Computed values

crystal & symmetry & case & functional & remark & ΔE_sub [eV] \\
\hline
rock-salt ScSe & - & point defect Bi_Sc, site fraction 1/16 & PET-OMat-S (machine-learned potential) & - & 4.74 \\
triclinic AsNbO₄ & #2 & point defect Sn_As, site fraction 1/6 & LDA & doubtful: it includes the strain energy of another functional's geometry & 0.17 \\
monoclinic Sn₃ZrS₄Se₄ & #12 & point defect Sb_S (next to 3 Sn), site fraction 1/8 & PET-MAD-S 1.6 (machine-learned potential) & - & 1.55 \\
AlTi₂C MAX phase & #194 & point defect W_Al, site fraction 1/8 & optB86b-vdW & doubtful: it includes the strain energy of another functional's geometry & 2.51 \\
PdPt3S4 & P42/m & I substituting for S, 1 in 16 & r2SCAN+rVV10 & - & 2.23 \\
2H-AlCuO₂ & - & point defect Ge_Cu, site fraction 1/8 & r2SCAN & - & 0.96 \\
rhombohedral Zn₈PtCa₃ & #166 & point defect Cu_Zn (6-fold site), site fraction 1/32 & PBEsol & - & 0.10 \\
orthorhombic TiBaO₃ & #20 & point defect Pt_Ti (site 1 of 2), site fraction 1/6 & MS-B86bl & doubtful: it includes the strain energy of another functional's geometry & 8.08 \\